1. Au₂GeSe₃ [Cc, monoclinic]: PBEsol bulk modulus B0 29 GPa
2. GdLaON [P2/m, monoclinic]: r2SCAN bulk modulus B0 145 GPa
3. GaAl₅N₅As [Cm, monoclinic]: PET-OMAD-S (machine-learned potential) bulk modulus B0 155 GPa
4. Sc3Ir2Ga [P4/mmm]: HSE06 bulk modulus B0 136 GPa
5. MgCdHg₄Te₆ [P3m1, trigonal]: SevenNet-0 (machine-learned potential) bulk modulus B0 34 GPa
6. Hg₈S₆TeSe [Pm, monoclinic]: PBEsol bulk modulus B0 56 GPa
7. Co₂NiGa [F-43m, cubic]: HSE06 (remark: doubtful: the cell is unstable against strain in DFT) bulk modulus B0 168 GPa
8. Mg₂Zn₂SnSiO₈ [C2/m, monoclinic]: SevenNet-l3i5 (machine-learned potential) bulk modulus B0 153 GPa